When Rh6In5Ga in Cmmm is calculated with r2SCAN meta-GGA, the formation energy from the elements is -0.53 eV atom⁻¹.